Simulation summary

We ran LAK ΔSCF on r2SCAN geometries on an In atom (with a share of the trapped electrons; neighbours O at 2.15, 2.21, 2.30 and 2.33 Å; nearest metal Zn at 2.58 Å; 1.74 Å from the defect) at an O vacancy (charge 0; the missing O was bonded to 2 In and 2 Zn; nearest metals In at 1.7 Å, Zn at 1.8 Å, In at 2.4 Å, Ga at 3.0 Å and Zn at 3.5 Å) in amorphous InGaZnO4 (remark: not checked against measurements; a learned potential made the glass; includes a lasting rearrangement of the glass) and found that its XPS chemical shift ΔE<sub>b</sub> of the In 3d level relative to its mean in the defect-free film is -0.74 eV.

We ran transition-state theory on r2SCAN+rVV10 on MoF6 adsorbed on bare TiN(100) surface (supercell area of 1.16 nm²) (remark: not checked against measurements; a structure isn't fully relaxed) and found that its Arrhenius E<sub>a</sub> for molecular desorption at 250 °C is 4.86 eV, its log10 of the prefactor of molecular desorption in s⁻¹ at 250 °C is 18.1, its log10 of the molecular desorption rate constant in s⁻¹ at 150 °C is -39.7, its log10 of the molecular desorption rate constant in s⁻¹ at 250 °C is -28.6, its log10 of the molecular desorption rate constant in s⁻¹ at 350 °C is -21.1 and its log10 of the molecular desorption rate constant in s⁻¹ at 450 °C is -15.8.

When the solution-phase reaction Si(OH)<sub>3</sub>(SiH<sub>2</sub>CH<sub>3</sub>) + H<sub>2</sub>O → SiH<sub>3</sub>(CH<sub>3</sub>) + Si(OH)<sub>4</sub> (solvent: water) (purely implicit solvation in pure water, undissociated molecules at 1 M) is calculated with ωB97M-V/C-PCM//B3LYP-D4 (remark: checked against only a few measurements), the ΔG at 25 °C is -137.5 kJ/mol.

We ran r²SCAN on niobium on the magnesium site (Nb<sub>Mg</sub>) in B1 magnesium oxide (charge-state-specific ground-state geometry) (remark: the supercell may bias an open shell's anisotropy; not checked against measurements) and found that its lowest eigenvalue of the elastic dipole tensor in charge state +1, with the Fermi level at the VBM (positive for lattice expansion) is 6.6 eV, its middle principal elastic dipole moment at charge +1, Fermi level at VBM (sign convention: positive expands the crystal) is 6.6 eV and its largest elastic dipole eigenvalue at charge +1, Fermi energy at the valence-band maximum (positive if the lattice expands) is 9.0 eV.

We ran rev-vdW-DF2//r2SCAN+rVV10 on AlMe2Cl adsorbed on bare Si(111), with adatoms and rest atoms (2×2) (coverage 0.65 per nm², reacted: split into AlCH3Cl (on Si) and CH3 (on Si), 1 Al-C bond opened) (remark: the same calculation in r2SCAN+rVV10 missed its lab check; counts from the monomer, though the vapour can be largely dimers; other products may be lower) and found that its ΔE<sub>ads</sub>, reactive, from the gas phase (exothermic < 0) is -2.37 eV.

We ran transition-state theory on r2SCAN+rVV10 on H2 adsorbed on a full inhibitor layer of pivalic acid (bound by tBuCOOH + OH* → C5H9O2* + H2O; 3.6 per nm²) on OH-terminated amorphous Al<sub>2</sub>O<sub>3</sub> (7.2 OH nm⁻²) (supercell area 1.11 nm², p<sub>gas</sub> = 10 Pa) (remark: this method missed its lab check on layers' densities and losses; one patch of a glass that a learned potential made; the slab has a lower form) and found that its log10 θ<sub>eq</sub> of the intact molecule at 250 °C, neglecting reactions is -7.2.

When a Ga atom (bonded to 5 O; 3.65 Å from the defect) at interstitial H (charge +1; as a hydroxyl; nearest metals Zn at 2.3 Å, Zn at 2.5 Å, In at 2.7 Å, Ga at 2.9 Å and Ga at 3.0 Å) in non-crystalline In–Ga–Zn oxide with [In]:[Ga]:[Zn] = 2:2:1 is calculated with r²SCAN (remark: such values missed their lab check; a learned potential made the glass; includes a lasting rearrangement of the glass), the gallium-71 quadrupolar coupling C_Q is -10.7 MHz and the electric field gradient asymmetry parameter is 0.39.

We ran optB86b-vdW on r2SCAN geometries on Si on C's site in W2C (P-31m) (the lowest of the inequivalent sites, rich limits set by the pure elements or spontaneous vacancies, ignoring other compounds) (remark: not checked against measurements) and found that its heat of solution of bulk silicon at the W-rich limit is 3.32 eV and its heat of solution of bulk silicon at the C-rich limit is 3.48 eV.